In2AlP2As [I-4m2, tetragonal]; GFN1-xTB (tight binding); lowest zone-center optical phonon frequency (negative if imaginary): 32.43 cm-1
Zn2SeTe [P3m1], +3% shear strain between [1-100] and [0001]; PBEsol; lowest zone-center optical phonon frequency (negative if imaginary): 41.09 cm-1
Na2ClI [R-3m, rhombohedral]; LDA; lowest zone-center optical phonon frequency (negative if imaginary): 85.48 cm-1
InAlSb2 [P3m1, trigonal], -1% strain applied along the [11-20] axis; LDA; lowest zone-center optical phonon frequency (negative if imaginary): 36.77 cm-1
copper cadmium germanium selenide (Cu2CdGeSe4) [I-42m, tetragonal]; SevenNet-l3i5+D3(BJ) (machine-learned potential); lowest zone-center optical phonon frequency (negative if imaginary): 39.59 cm-1
Zr3Ge3N8 [R-3m]; PET-OMat-S (machine-learned potential); lowest zone-center optical phonon frequency (negative if imaginary): 88.36 cm-1
MoZrN2 [P-6m2, hexagonal]; LDA; lowest zone-center optical phonon frequency (negative if imaginary): 141.2 cm-1
SnZn3O4 [P3m1, trigonal]; SevenNet-0 (machine-learned potential); lowest zone-center optical phonon frequency (negative if imaginary): 27.63 cm-1
WZrS3Se [P3m1, trigonal]; GFN1-xTB (tight binding) (remark: doubtful: it relaxed to a cell whose proportions differ from the given one's by over 8%); lowest zone-center optical phonon frequency (negative if imaginary): 23.10 cm-1
NbZrN2 [P-6m2, hexagonal]; PBEsol; lowest zone-center optical phonon frequency (negative if imaginary): 167.4 cm-1
TaNbAl6 [Cmmm, orthorhombic]; PBEsol; lowest zone-center optical phonon frequency (negative if imaginary): 145.6 cm-1
Sc2Fe3Ga [P63/mmc]; PET-OMat-S (machine-learned potential); lowest zone-center optical phonon frequency (negative if imaginary): 105.4 cm-1
Cd2SiMoO7 [Cm]; PBEsol; lowest zone-center optical phonon frequency (negative if imaginary): 69.44 cm-1; average ε_∞: 4.212; static refractive index n(0) averaged over directions: 2.052
1T-hafnium diselenide, under biaxial strain of +3% in the (0001) plane, other dimensions fixed; LDA; lowest zone-center optical phonon frequency (negative if imaginary): 92.93 cm-1
AlSc2InN4 [I4/mmm, tetragonal]; MACE-MPA-0 (machine-learned potential); lowest zone-center optical phonon frequency (negative if imaginary): -167.1 cm-1
In2Ga2P3F3 [R3, rhombohedral]; PET-MAD-S 1.6 (machine-learned potential); lowest zone-center optical phonon frequency (negative if imaginary): 31.33 cm-1
Mn2SeTe [P4/mmm, tetragonal]; MACE-MPA-0 (machine-learned potential) (remark: not the ground state); lowest zone-center optical phonon frequency (negative if imaginary): 31.94 cm-1
MnRu2NiAl4 [Cmmm]; SevenNet-l3i5 (machine-learned potential); lowest zone-center optical phonon frequency (negative if imaginary): 92.05 cm-1
L12 Pt3Zn [Pm-3m]; AM05; lowest zone-center optical phonon frequency (negative if imaginary): 118.4 cm-1
Na3Ca2Cl7 [I4/mmm, tetragonal]; MACE-MPA-0 (machine-learned potential); lowest zone-center optical phonon frequency (negative if imaginary): -94.91 cm-1
alpha-cobalt sulfate, at a pressure of 4.5 GPa; r2SCAN; lowest zone-center optical phonon frequency (negative if imaginary): -67.11 cm-1
aluminum diboride (AlB2) [P6/mmm, hexagonal]; PBEsol; lowest zone-center optical phonon frequency (negative if imaginary): 299.0 cm-1
bismuth niobate (BiNbO4) [Cmmm, orthorhombic]; MACE-MPA-0 (machine-learned potential); lowest zone-center optical phonon frequency (negative if imaginary): -175.1 cm-1
Ge4SeS3 [Pm-3m]; PBEsol; lowest zone-center optical phonon frequency (negative if imaginary): -96.82 cm-1